First-principles data

r2SCAN+U predicts that rhombohedral MnNi2GeO6 (R3) has a volume of 9.4 Å³/atom.